RbGa3 (#119) (under biaxial strain of +1.2% in the (100) plane) was studied in PBE, where its E_strained − E_unstrained equals 1.150 meV atom⁻¹ and its mean biaxial stress (tension positive) equals 0.622 GPa.